Calculated properties

Calculations on the C$_{Si}$ defect in Sc$_{4}$Si$_{3}$ (space group I-43d, No. 220) (1 in 12) with SevenNet-l3i5 (machine-learned potential) yield a ΔE$_{sub}$ of 1.43 eV.

With DFT (PBEsol), we obtain for the Sb$_{Al}$ defect (next to 7 Al and 5 Mn) in γ2-Mn$_{5}$Al$_{8}$ (1 in 16) a ΔE$_{sub}$ of 0.86 eV.

Calculations on the Ga$_{Sn}$ defect in Au$_{3}$SnSb$_{2}$ (space group I4/mmm, No. 139) (1 in 5) with DFT (PBEsol) yield a ΔE$_{sub}$ of 0.25 eV.

Calculations on Rh substituting for Mg in chalcopyrite MgSiP2 (space group I-42d) (1 in 16) with MACE-MPA-0 (machine-learned potential) yield a ΔE$_{sub}$ of 1.04 eV.

With HSE06 hybrid DFT, we obtain for the Li$_{Nb}$ defect in A15 Nb$_{3}$Si (space group Pm-3n, No. 223) (1 in 24) a ΔE$_{sub}$ of 0.83 eV.

Calculations on the Zn$_{Al}$ defect (site 1 of 3) in InAl$_{5}$ (space group P4/mmm, No. 123) (1 in 20) with MS-PBEl (remark: doubtful: the k-mesh, or the interpolation on it, may be too coarse) yield a ΔE$_{sub}$ of 0.01 eV.

With r2SCAN meta-GGA, we obtain for N substituting for C (site 3 of 5) in WTi2Si2C5 (space group R3m) (1 in 20) a ΔE$_{sub}$ of -2.47 eV.

With DFT-LDA, we obtain for the Ta$_{Cu}$ defect (site 2 of 2) in kesterite-type Cu$_{2}$ZnGeTe$_{4}$ (1 in 8) (remark: doubtful: it includes the strain energy of another functional's geometry) a ΔE$_{sub}$ of 2.12 eV.

Calculations on the B$_{O}$ defect in Fe$_{3}$AuO (space group Cmcm, No. 63) (1 in 6) with r2SCAN+rVV10 (remark: doubtful: it includes the strain energy of another functional's geometry) yield a ΔE$_{sub}$ of 2.88 eV.

Calculations on the Bi$_{Se}$ defect in FrLiHgSe$_{2}$ (space group I-4m2, No. 119) (1 in 10) with HSE06 hybrid DFT (remark: doubtful: it includes the strain energy of another functional's geometry) yield a ΔE$_{sub}$ of 2.22 eV.

Calculations on the P$_{N}$ defect in Ti$_{2}$ZnN (space group P6$_{3}$/mmc, No. 194) (1 in 8) with SOGGA (remark: doubtful: it includes the strain energy of another functional's geometry) yield a ΔE$_{sub}$ of 3.70 eV.

Calculations on the Zn$_{Li}$ defect (site 2 of 3) in Li$_{7}$TaO$_{6}$ (space group R3, No. 146) (1 in 14) with HSE06 hybrid DFT yield a ΔE$_{sub}$ of 4.04 eV.

Calculations on the Cu$_{Zn}$ defect in La$_{6}$CoZn$_{2}$ (space group P-62m, No. 189) (1 in 6) with r2SCAN+SOC (remark: doubtful: it includes the strain energy of another functional's geometry) yield a ΔE$_{sub}$ of 0.47 eV.

Calculations on the Y$_{Ta}$ defect in Ta$_{2}$GaC MAX phase (space group P6$_{3}$/mmc, No. 194) (1 in 16) with PET-OMat-S (machine-learned potential) yield a ΔE$_{sub}$ of 0.32 eV.

With r2SCAN meta-GGA, we obtain for the La$_{Ba}$ defect (site 2 of 2) in Ba$_{2}$MnO$_{3}$ (space group C2/c, No. 15) (1 in 8) (remark: not the ground state) a ΔE$_{sub}$ of -0.26 eV.

With r2SCAN meta-GGA, we obtain for the Cl$_{O}$ defect in CdO (space group I4/mcm, No. 140) (1 in 16) a ΔE$_{sub}$ of 1.12 eV.